Computed values

HSEsol predicts that an atomically thin sheet of Ti2SbTe2 in #166 (number of layers: 3) has a density of states N(E) averaged over approximately EF ± 0.2 eV of 0.431 states/eV per atom.

DFT-HSE06 gives a C(i)^{×} center in CaTaGe in #129 (24-atom supercell, referenced to the pure elements) (remark: doubtful: it includes the strain energy of another functional's geometry) an E_f of -0.7 eV.

DFT-HSE06 predicts that a N(i)^{×} center in Au12CuIn3 in #38 (32 atoms per supercell) has a density of states N(E) averaged over approximately EF ± 0.4 eV of 0.247 states/eV per atom.

DFT-HSE06 gives the (100) facet of ZrMoGe in #62 (t_film = 7.0 Å) a calculated E_gap of 0.0 eV.

mBEEF predicts that Ga3BN2As2 in #8 has a density of states N(E) averaged over approximately EF ± 0.4 eV of 0.050 states/eV per atom.

rev-vdW-DF2 predicts that an atomically thin sheet of NbWS3Se (remark: doubtful) has a work function of 6.0 eV.

DFT-r2SCAN predicts that a N(i)^{×} center in Nb7Ir6 in #166 (52 atoms per supercell) has a density of states N(E) averaged over approximately EF ± 0.4 eV of 0.752 states/eV per atom.

DFT-r2SCAN predicts that a Ga(Sb)^{×} center in Y6GaSb2 in #157 (27 atoms per supercell) has a density of states N(E) averaged over approximately EF ± 0.4 eV of 1.200 states/eV per atom.

MS-B86bl gives AgSn5 in #65 a density of states N(E) averaged over approximately EF ± 0.2 eV of 0.478 states/eV per atom.

DFT-r2SCAN gives a Ge(Ga) center in Ga3VO7 in #160 (substituted fraction x = 1/9) a ΔE_sub of 1.9 eV.

DFT-HSE06 predicts that the (11-20) surface of Mg2Cd2Se3Te in R3m (8.7 Å film) has an electron affinity χ of 3.6 eV.

DFT-PBEsol predicts that an Y(Np) center in NpCuPO in #129 (substituted fraction x = 1/8) has a density of states N(E) averaged over approximately EF ± 0.4 eV of 1.153 states/eV per atom, a spin polarization ratio near the Fermi energy of 91.91 %, a total magnetization of the cell of 20.63 μB and a largest on-site spin moment of 2.632 μB.

DFT-HSE06 gives a Va(Sc)^{×} center (next to 4 Au and 4 Pt) in Sc4PtAu3 in #47 (32 atoms per supercell) a density of states N(E) averaged over approximately EF ± 0.4 eV of 0.517 states/eV per atom.

optB88-vdW predicts that InCrO3 in Pnma (remark: not the ground state) has a magnetic moment per atom of 0.6 μB per atom.

r2SCAN+SOC predicts that anti-CdCl2-type Y2C (remark: doubtful: it includes the strain energy of another functional's geometry) has a ΔEf of -0.5 eV per atom.

PBEsol+D3(BJ) gives AlGa3S4F4 in #156 a hole eff. mass (directional harmonic avg.) of 1.851 m_e.